First-principles data

Formula & System & Functional & Remark & N_s↑ − N_s↓ in the atom's PAW sphere [electrons] & p-projected spin density integrated over the atomic PAW sphere [electrons] & d-projected spin population within the atomic PAW sphere [electrons] \\
\hline
non-crystalline InGaZnO4 formed by cooling at 3 kelvin per picosecond & In atom (neighbours O at 2.12, 2.12, 2.13, 2.19, 2.49 and 2.52 Å; nearest metal Zn at 3.00 Å; 4.62 Å from the defect) at an O vacancy (charge +1; the missing O was bonded to 2 In and 1 Ga; nearest metals In at 2.0 Å, Ga at 2.0 Å, In at 2.1 Å, Ga at 3.3 Å and Zn at 3.5 Å) & DFT (r2SCAN) & a learned potential made the glass; it may ionize in a larger cell; this form is never the stable one in HSE06 & 0.003 & 0.001 & 0.001 \\